crystal; space group; method; result
La2PbBr2; R-3m, rhombohedral; r2SCAN+rVV10 shifted to the HSE06 gap; "refractive index at 589 nm (across c) 2.20; refractive index at 589 nm (along c) 3.71"
WYSrBaO6; P-1, triclinic; r2SCAN+U shifted to the HSE06 gap; "refractive index at 589 nm (at 44° from a) 1.94; refractive index at 589 nm (nearly perpendicular to the ac plane) 2.35; refractive index at 589 nm (at 44° from c) 2.76"
NpPS4; I4_1/acd, tetragonal; r2SCAN shifted to the HSE06 gap; "refractive index at 589 nm (across c) 2.41; refractive index at 589 nm (along c) 2.46"
ReCs2F6; P-3m1, trigonal; r2SCAN shifted to the HSE06 gap; "refractive index at 589 nm (across c) 1.57; refractive index at 589 nm (along c) 1.55"
Eu2DyNbO6; I4/m; r2SCAN shifted to the HSE06 gap; "refractive index at 589 nm (across c) 2.92; refractive index at 589 nm (along c) 2.80"
DyPm2Cs3Se6; C2/m, monoclinic; r2SCAN+rVV10 shifted to the HSE06 gap; "refractive index at 589 nm (perpendicular to the ab plane) 2.36; refractive index at 589 nm (along a) 2.48; refractive index at 589 nm (along b) 2.48"
TiRb3Br7; Cm, monoclinic; r2SCAN+rVV10 shifted to the HSE06 gap; "refractive index at 589 nm (at 6° from c) 2.02; refractive index at 589 nm (along b) 2.13; refractive index at 589 nm (nearly perpendicular to the bc plane) 2.14"
PaGaTlCl6; P-31c, trigonal; r2SCAN+rVV10 shifted to the HSE06 gap; "refractive index at 589 nm (across c) 1.83; refractive index at 589 nm (along c) 1.77"
Pa2H4Te3; C2/m, monoclinic; r2SCAN shifted to the HSE06 gap; "refractive index at 589 nm (along b) 4.06; refractive index at 589 nm (at 34° from c) 4.84; refractive index at 589 nm (at 25° from a) 5.97"
K3SnTe3; P21/c; r2SCAN+rVV10 shifted to the HSE06 gap; "refractive index at 589 nm (along b) 2.70; refractive index at 589 nm (at 12° from c) 2.72; refractive index at 589 nm (at 39° from a) 3.56"
Be2CdK2S4; C2/m, monoclinic; r2SCAN shifted to the HSE06 gap; "refractive index at 589 nm (at 36° from c) 2.11; refractive index at 589 nm (along b) 2.20; refractive index at 589 nm (at 16° from a) 2.22"
PdMnSr2O6; R-3m, rhombohedral; r2SCAN+U shifted to the HSE06 gap; "refractive index at 589 nm (across c) 3.23; refractive index at 589 nm (along c) 3.14"
Ge2PoO6; P-31m, trigonal; r2SCAN shifted to the HSE06 gap; "refractive index at 589 nm (across c) 2.28; refractive index at 589 nm (along c) 2.31"
MnZr4P6O24; R-3, rhombohedral; r2SCAN+U shifted to the HSE06 gap; "refractive index at 589 nm (across c) 1.69; refractive index at 589 nm (along c) 1.70"
SnLi2F6; P4_2/mnm, tetragonal; r2SCAN shifted to the HSE06 gap; "refractive index at 589 nm (across c) 1.44; refractive index at 589 nm (along c) 1.46"
SnLa2O2Se3; Pnma, orthorhombic; r2SCAN shifted to the HSE06 gap; "refractive index at 589 nm (along a) 2.78; refractive index at 589 nm (along b) 3.04; refractive index at 589 nm (along c) 2.72"
Na2KCsSe2; P4mm, tetragonal; r2SCAN+rVV10 shifted to the HSE06 gap; "refractive index at 589 nm (across c) 2.05; refractive index at 589 nm (along c) 2.07"
NaMgMoF6; P-31c; r2SCAN+U shifted to the HSE06 gap; "refractive index at 589 nm (across c) 1.51; refractive index at 589 nm (along c) 1.47"
Sn3RaBr8; R-3m, rhombohedral; r2SCAN+rVV10 shifted to the HSE06 gap; "refractive index at 589 nm (across c) 2.34; refractive index at 589 nm (along c) 2.19"
Tc3Ba4O10; I4/mmm, tetragonal; r2SCAN shifted to the HSE06 gap; "refractive index at 589 nm (across c) 2.65; refractive index at 589 nm (along c) 2.56"
AlGaRb2Se4; Fddd, orthorhombic; r2SCAN+rVV10 shifted to the HSE06 gap; "refractive index at 589 nm (along a) 2.23; refractive index at 589 nm (along b) 2.12; refractive index at 589 nm (along c) 2.12"
MoMgF6; C2/m, monoclinic; r2SCAN+U+rVV10 shifted to the HSE06 gap; "refractive index at 589 nm (along b) 1.56; refractive index at 589 nm (at 37° from c) 1.61; refractive index at 589 nm (at 49° from a) 1.64"
PuAgFrS3; Cmcm, orthorhombic; r2SCAN+rVV10 shifted to the HSE06 gap; "refractive index at 589 nm (along a) 3.03; refractive index at 589 nm (along b) 2.36; refractive index at 589 nm (along c) 3.99"
NaBaCrCl6; P312; r2SCAN+U+rVV10 shifted to the HSE06 gap; "refractive index at 589 nm (across c) 1.77; refractive index at 589 nm (along c) 1.78"
UScPb2S6; P2_1/c, monoclinic; r2SCAN shifted to the HSE06 gap; "refractive index at 589 nm (at 16° from a) 3.35; refractive index at 589 nm (at 50° from c) 3.38; refractive index at 589 nm (along b) 3.50"
Rb3NaTh2S6; C2/m; r2SCAN+rVV10 shifted to the HSE06 gap; "refractive index at 589 nm (perpendicular to the ab plane) 2.13; refractive index at 589 nm (along b) 2.22; refractive index at 589 nm (along a) 2.22"
GaSbO3; R-3, rhombohedral; r2SCAN+rVV10 shifted to the HSE06 gap; "refractive index at 589 nm (across c) 2.08; refractive index at 589 nm (along c) 1.95"
SrY2S4; I-42d; r2SCAN shifted to the HSE06 gap; "refractive index at 589 nm (across c) 2.66; refractive index at 589 nm (along c) 2.65"
Ga2NiSe4; P1, triclinic; r2SCAN shifted to the HSE06 gap; "refractive index at 589 nm (at 39° from b) 3.38; refractive index at 589 nm (at 20° from a) 3.57; refractive index at 589 nm (at 41° from c) 3.83"
AgIBr; P-1; r2SCAN+rVV10 shifted to the HSE06 gap; "refractive index at 589 nm (at 47° from a) 2.15; refractive index at 589 nm (at 43° from b) 2.33; refractive index at 589 nm (at 26° from c) 3.93"
PbFCl-type PrOCl; -; r2SCAN shifted to the HSE06 gap; "refractive index at 589 nm (across c) 2.03; refractive index at 589 nm (along c) 1.99"
BiAlO3; P21/c; r2SCAN shifted to the HSE06 gap; "refractive index at 589 nm (along b) 2.05; refractive index at 589 nm (at 14° from c) 2.08; refractive index at 589 nm (at 42° from a) 2.16"